Crystal, Case, Functional, Remark, Shortest bond length Ti-Si [Å], Longest bond length Ti-Si [Å], Shortest bond length Ti-C (to the adsorbate) [Å], Longest bond length Ti-C (to the adsorbate) [Å]
clean (001)-oriented C54 TiSi2 surface, "surface Ti atom (bonded to 8 Si, and to 2 C of the adsorbate; level with the adsorbate-free surface's top heavy atom) beside intact adsorbed thiophene, adsorbed at an areal density of 0.64/nm²", r2SCAN+rVV10, "the thin slab distorts; the surface is metastable, as it has a lower form", 2.57, 2.95, 2.66, 2.69